Computed values

With r²SCAN with half a core hole, we obtain for an O atom (neighbours Ga at 1.91 Å (which has 4 O), Zn at 1.98 Å (4 O), Zn at 2.06 Å (4 O), In at 2.27 Å (5 O); 2.33 Å from the defect) at an O vacancy (charge +2; the missing O was bonded to 1 Ga and 2 Zn; nearest metals Zn at 2.2 Å, Ga at 2.3 Å, Zn at 2.5 Å, Zn at 3.1 Å and Ga at 3.7 Å) in InGaZnO4 (amorphous, low density, 5.53 g/cm³) (convolved with a 1 eV broadening function, energies calibrated on the observed peak of ZnO) (remark: such values missed their lab check; a learned potential made the glass) an oxygen K-edge XAS onset (0.25 Mb cross-section threshold) of 532.55 eV, a centroid energy of the O K-edge absorption spectrum between 528 and 548 eV of 538.57 eV, an O K-edge XAS peak position (1st of 2 peaks) of 534.9 eV and a position of the 2nd of 2 oxygen K-edge absorption peaks of 543.4 eV.